Simulation summary

- cubic Zn$_3$Hf$_3$N (Fd$\bar{3}$m, #227), cobalt on the zinc site (CoZn) (12-fold site), 1 out of 12: DFT-r2SCAN density of electronic states g(E) within roughly 0.4 eV on either side of the Fermi level 0.535 states/eV per atom
- orthorhombic HgIn$_{19}$Ti$_8$ (Cmmm, #65): r2SCAN+SOC (remark: doubtful: the average over energy may be far from the value at the Fermi level itself, and can even change the other way) density of electronic states g(E) within roughly 0.4 eV on either side of the Fermi level 0.660 states/eV per atom
- monoclinic Bi$_2$In$_2$Cu (C2/c, #15), neutral indium interstitial ($\mathrm{In_{i}}$), 30-atom supercell: optB88-vdW density of electronic states g(E) within roughly 0.4 eV on either side of the Fermi level 0.411 states/eV per atom
- rhombohedral CoFe$_3$Ta$_2$ (R$\bar{3}$m, #166), neutral oxygen in an interstitial position ($\mathrm{O_{i}}$), 24-atom supercell: DFT-PBEsol density of electronic states g(E) within roughly 0.4 eV on either side of the Fermi level 1.184 states/eV per atom, spin polarization near E$_F$ -6.53 %, net magnetic moment of the simulation cell (spin only) 11.32 μB, largest atomic spin magnetic moment 1.287 μB
- Heusler AlCu$_2$Ti, germanium on the aluminum site (GeAl), 1 out of 8: DFT-r2SCAN density of electronic states g(E) within roughly 0.4 eV on either side of the Fermi level 0.438 states/eV per atom
- trigonal Al$_2$TaTi$_5$C$_4$ (P$\bar{3}$m1, #164): r2SCAN+SOC density of electronic states g(E) within roughly 0.4 eV on either side of the Fermi level 0.327 states/eV per atom
- tetragonal Pd$_9$CoFe$_2$ (P4/mmm, #123): DFT-r2SCAN density of electronic states g(E) within roughly 0.4 eV on either side of the Fermi level 0.767 states/eV per atom, spin polarization near E$_F$ -45.48 %, largest atomic spin magnetic moment 3.575 μB
- tetragonal Pd$_4$La$_2$GeAs$_3$ (P$\bar{4}$m2, #115): N12 density of electronic states g(E) within roughly 0.4 eV on either side of the Fermi level 0.470 states/eV per atom